Calculated properties

transition-state theory on ωB97M-V//r2SCAN+rVV10 run on hydroxylated monoclinic ZrO2(-111), with 4.5 bridging OH per nm², reaction [C4H10O3P]H* + HfCl4 → [C4H10O3P]HfCl3* + HCl at a full inhibitor layer of butylphosphonic acid (bound by BuPO3H2 + OH* → PC4H10O3* + H2O; 4.5 per nm²), 1.33 nm² cell, gas at 10 Pa (remark: not checked against measurements; a chelated product may be lower; an unconfirmed saddle; the reference layer relaxed to a lower form; with estimated vibrations) finished: log₁₀ of the net reaction rate per surface site (s⁻¹) at 150 °C, side reactions ignored = -6.5, log₁₀ of the net reaction rate per surface site (s⁻¹) at 250 °C, side reactions ignored = -2.8, log₁₀ of the net reaction rate per surface site (s⁻¹) at 350 °C, side reactions ignored = -0.7
transition-state theory on r2SCAN+rVV10 run on clean Mo(110) surface, reaction Ru(tmm)(CO)3 → C7H5O3Ru* + H* (by C-H scission; Ru(tmm)(CO)3 = tricarbonyl(trimethylenemethane)ruthenium) at a full inhibitor layer of butylphosphonic acid (bound by BuPO3H2 → PC4H10O3* + ½ H2; 5.9 per nm²), surface cell area 1.54 nm², p = 10 Pa (remark: not checked against measurements; from a constrained structure, not a true saddle; the final products' energy is unknown; with estimated vibrations) finished: log₁₀ of the net reaction rate per surface site (s⁻¹) at 150 °C, side reactions ignored = -116.3, log₁₀ of the net reaction rate per surface site (s⁻¹) at 250 °C, side reactions ignored = -94.6, log₁₀ of the net reaction rate per surface site (s⁻¹) at 350 °C, side reactions ignored = -79.9
transition-state theory on optB88-vdW//r2SCAN+rVV10 run on clean W(110) surface, reaction Hf(OtBu)4 → Hf(OtBu)3* + OtBu* (Hf(OtBu)4 = tetrakis(tert-butoxo)hafnium) at a full inhibitor layer of butanethiol (bound by BuSH → C4H9* + S* + ½ H2; 2.7 per nm²), less one molecule per cell,, surface cell area 1.48 nm², p = 10 Pa (remark: not checked against measurements; from a constrained structure, not a true saddle; the inhibitors move aside, over an unknown barrier; the product can fall back, so it assumes a further step that takes 1 s; with estimated vibrations) finished: log₁₀ of the net reaction rate per surface site (s⁻¹) at 150 °C, side reactions ignored = -13.7, log₁₀ of the net reaction rate per surface site (s⁻¹) at 250 °C, side reactions ignored = -14.9, log₁₀ of the net reaction rate per surface site (s⁻¹) at 350 °C, side reactions ignored = -15.9
transition-state theory on optB88-vdW//r2SCAN+rVV10 run on clean Cu(111) surface, reaction Hf(NO3)4 → HfN4O12* (with its ring open) at a full inhibitor layer of acetylacetone (enol) (bound by Hacac → C5H7O2* + ½ H2; 2.7 per nm²), surface cell area 1.48 nm², p = 10 Pa (remark: not checked against measurements; the inhibitors move aside, over an unknown barrier; with estimated vibrations) finished: log₁₀ of the net reaction rate per surface site (s⁻¹) at 150 °C, side reactions ignored = 4.1, log₁₀ of the net reaction rate per surface site (s⁻¹) at 250 °C, side reactions ignored = 4.0, log₁₀ of the net reaction rate per surface site (s⁻¹) at 350 °C, side reactions ignored = 4.0
transition-state theory on optB88-vdW//r2SCAN+rVV10 run on NH2/NH-terminated amorphous Si3N4 (4.3 NH2/nm², 4.3 NH/nm²), reaction N-H* + MoO2(acac)2 → N-MoO2(acac)* + Hacac (MoO2(acac)2 = bis(acetylacetonato)dioxomolybdenum), surface cell area 2.33 nm², p = 10 Pa (remark: r2SCAN+rVV10 missed its lab check on sticking probabilities; a lower path may exist; its edge-sharing tetrahedra may be unusually reactive; one patch of a glass that a learned potential made; the slab has a lower form) finished: log₁₀ of the net reaction rate per surface site (s⁻¹) at 150 °C, side reactions ignored = 4.0, log₁₀ of the net reaction rate per surface site (s⁻¹) at 250 °C, side reactions ignored = 3.3, log₁₀ of the net reaction rate per surface site (s⁻¹) at 350 °C, side reactions ignored = 2.4, log₁₀ of the net reaction rate per surface site (s⁻¹) at 450 °C, side reactions ignored = 1.7
transition-state theory on optB88-vdW//r2SCAN+rVV10 run on clean Ru(0001) surface, reaction [S]* + HfCl4 → Cl* + [S]HfCl3* at a full inhibitor layer of benzenethiol (bound by PhSH → C6H5* + S* + ½ H2; 1.9 per nm²), surface cell area 1.57 nm², p = 10 Pa (remark: not checked against measurements; an unconfirmed saddle; the product can fall back, so it assumes a further step that takes 1 s; the separated products may be too high; with estimated vibrations) finished: log₁₀ of the net reaction rate per surface site (s⁻¹) at 150 °C, side reactions ignored = -9.1, log₁₀ of the net reaction rate per surface site (s⁻¹) at 250 °C, side reactions ignored = -9.9, log₁₀ of the net reaction rate per surface site (s⁻¹) at 350 °C, side reactions ignored = -10.4
transition-state theory on HSE06-D3(BJ)//r2SCAN+rVV10 run on a-SiO2 (4.1 OH/nm²), reaction C8H11O2Si* + H* → C6H6 + C2H6O2Si* at a full inhibitor layer of trimethoxy(phenyl)silane (bound by SiPh(OMe)3 + H* → SiC8H11O2* + CH4O; 2.1 per nm²), lateral cell area: 1.45 nm² (remark: r2SCAN+rVV10 missed its lab check on layers' densities and losses; one patch of a glass that a learned potential made; the slab has a lower form) finished: log₁₀ of the net reaction rate per surface site (s⁻¹) at 150 °C, side reactions ignored = -10.4, log₁₀ of the net reaction rate per surface site (s⁻¹) at 250 °C, side reactions ignored = -6.0, log₁₀ of the net reaction rate per surface site (s⁻¹) at 350 °C, side reactions ignored = -3.1, log₁₀ of the net reaction rate per surface site (s⁻¹) at 450 °C, side reactions ignored = -0.9
transition-state theory on rev-vdW-DF2//r2SCAN+rVV10 run on native copper oxide modeled as Cu2O(100) with 5.6 bridging OH nm⁻², reaction AcOH → OAc* + H* (by O-H scission; AcOH = acetic acid), surface cell area 1.43 nm², p = 10 Pa (remark: this method missed its lab check on sticking probabilities; the product can fall back, so it assumes a further step that takes 1 s; with estimated vibrations) finished: log₁₀ of the net reaction rate per surface site (s⁻¹) at 150 °C, side reactions ignored = -8.6, log₁₀ of the net reaction rate per surface site (s⁻¹) at 250 °C, side reactions ignored = -9.6, log₁₀ of the net reaction rate per surface site (s⁻¹) at 350 °C, side reactions ignored = -10.2, log₁₀ of the net reaction rate per surface site (s⁻¹) at 450 °C, side reactions ignored = -10.7